Calculated properties

At the DFT-r2SCAN level, tetragonal Ba₃Ta₂N₅F₂ (I4/mmm) shows a mean Bader charge (Ba) of 1.51 e, a mean Bader charge (Ta) of 2.56 e, a mean Bader charge (N) of -1.58 e and a mean Bader charge (F) of -0.88 e.